DFT results

A neutral Co-on-Ta antisite in CoTa2O6 [P42/mnm] (36-atom cell, from the pure elements) was studied in DFT-PBEsol, where its E_form equals 7.24 eV.
Within PET-OMat-S (machine-learned potential), a neutral chromium antisite on the manganese site in tetragonal manganese thiochromite [I41/amd] (28-site supercell, all Δμ = 0 relative to the elemental phases) is found to have an E_form of 0.54 eV.
A neutral Y-on-La antisite in LaYO3 [C2/m] (30-atom cell, from the pure elements) was studied in MACE-MPA-0 (machine-learned potential), where its E_form equals -0.28 eV.
A neutral Al vacancy (next to 4 Al, 4 Co, 4 Ni and 2 Ti) in TiCoNi2Al2 [Amm2] (24-atom cell, from the pure elements) was studied in DFT-PBEsol, where its E_form equals 3.07 eV.